First-principles data

K4LiNb3O10 (Cm) / DFT-r2SCAN / volume 16.7 Å^3/atom
BaPdO2 (P4/mmm, no. 123) / DFT-r2SCAN / volume 15.9 Å^3/atom
3R-tantalum carbosulfide (R-3m, no. 166) / r2SCAN, for the best-conducting or the mean polarisation / lowest plasmon excitation energy (polarization-averaged or polarized along the best-conducting direction) 1.89 eV
RbTaB6O12 (R-3c) / DFT-r2SCAN / calculated lowest direct bandgap 5.36 eV
KBaNbO4 (P4/nmm, no. 129) / DFT-r2SCAN / volume 15.8 Å^3/atom
RbCdSb (P213, no. 198) / DFT-r2SCAN / density 4.63 g/cm³ / energy relative to competing phases 65 meV/atom / cohesive energy 1.91 eV/atom
hafnium monohydride (HfH) (P42/mmc, no. 131) / PBEsol with the coupling to phonons / electronic specific heat coefficient γ 2.41 mJ/(mol K²)
AlPBr4Cl4 (P-43m, no. 215) / r2SCAN+D4 / E_form -0.96 eV/atom